Simulation summary

Mo2Rh2Pt (C2/c) by r2SCAN -> plasma frequency 3.66 eV, rms Fermi velocity 3.04 ×10⁵ m/s, resistivity times mean free path 12.4 ×10⁻¹⁶ Ω m², lowest plasma frequency 3.33 eV, highest plasma frequency 3.91 eV, resistivity times mean free path along best axis 10.8 ×10⁻¹⁶ Ω m²
TiPt3Cu2 (Cmmm) by r2SCAN -> plasma frequency 4.52 eV, rms Fermi velocity 5.27 ×10⁵ m/s, resistivity times mean free path 13.9 ×10⁻¹⁶ Ω m², lowest plasma frequency 4.02 eV, highest plasma frequency 4.76 eV, resistivity times mean free path along best axis 12.6 ×10⁻¹⁶ Ω m²
TiNiB4 (P6/mmm) by r2SCAN -> plasma frequency 2.23 eV, rms Fermi velocity 5.56 ×10⁵ m/s, resistivity times mean free path 55.9 ×10⁻¹⁶ Ω m², lowest plasma frequency 2.14 eV, highest plasma frequency 2.41 eV, resistivity times mean free path along best axis 49.4 ×10⁻¹⁶ Ω m²
ZrZn4 (Fm-3m) by r2SCAN -> plasma frequency 2.30 eV, rms Fermi velocity 3.64 ×10⁵ m/s, resistivity times mean free path 38.6 ×10⁻¹⁶ Ω m²
La2Rh4AgSn3 (P-4m2) by r2SCAN -> plasma frequency 3.39 eV, rms Fermi velocity 4.40 ×10⁵ m/s, resistivity times mean free path 19.8 ×10⁻¹⁶ Ω m², lowest plasma frequency 2.66 eV, highest plasma frequency 3.71 eV, resistivity times mean free path along best axis 16.4 ×10⁻¹⁶ Ω m²
LaPdAuGa2 (P4/nmm) by r2SCAN -> plasma frequency 4.26 eV, rms Fermi velocity 5.23 ×10⁵ m/s, resistivity times mean free path 14.9 ×10⁻¹⁶ Ω m², lowest plasma frequency 2.30 eV, highest plasma frequency 4.96 eV, resistivity times mean free path along best axis 10.9 ×10⁻¹⁶ Ω m²
HfNiAs (P-6m2) by r2SCAN -> plasma frequency 4.49 eV, rms Fermi velocity 4.49 ×10⁵ m/s, resistivity times mean free path 11.8 ×10⁻¹⁶ Ω m², lowest plasma frequency 4.23 eV, highest plasma frequency 4.95 eV, resistivity times mean free path along best axis 9.10 ×10⁻¹⁶ Ω m²
FeIr2 (C2/m) by r2SCAN -> plasma frequency 3.60 eV, rms Fermi velocity 2.92 ×10⁵ m/s, resistivity times mean free path 12.1 ×10⁻¹⁶ Ω m², lowest plasma frequency 3.15 eV, highest plasma frequency 3.91 eV, resistivity times mean free path along best axis 10.3 ×10⁻¹⁶ Ω m²
Cu6Zn5 (Immm) by r2SCAN -> plasma frequency 7.53 eV, rms Fermi velocity 10.8 ×10⁵ m/s, resistivity times mean free path 9.69 ×10⁻¹⁶ Ω m², lowest plasma frequency 7.36 eV, highest plasma frequency 7.66 eV, resistivity times mean free path along best axis 8.95 ×10⁻¹⁶ Ω m²
TlCePdSe3 (P2_1/m) by r2SCAN+rVV10 -> plasma frequency 1.44 eV, rms Fermi velocity 2.94 ×10⁵ m/s, resistivity times mean free path 71.2 ×10⁻¹⁶ Ω m², lowest plasma frequency 0.17 eV, highest plasma frequency 2.35 eV, resistivity times mean free path along best axis 26.5 ×10⁻¹⁶ Ω m²
BaInN (C2/m) by r2SCAN+rVV10 -> plasma frequency 2.02 eV, rms Fermi velocity 4.03 ×10⁵ m/s, resistivity times mean free path 51.8 ×10⁻¹⁶ Ω m², lowest plasma frequency 1.09 eV, highest plasma frequency 2.39 eV, resistivity times mean free path along best axis 36.7 ×10⁻¹⁶ Ω m²
ScNbRu2 (Fm-3m) by r2SCAN -> plasma frequency 2.83 eV, rms Fermi velocity 6.35 ×10⁵ m/s, resistivity times mean free path 40.4 ×10⁻¹⁶ Ω m²